Within DFT-HSE06, Ba2TmNbO6 (Fm-3m) (remark: 4f levels left out) is found to have a calculated band gap of 4.50 eV.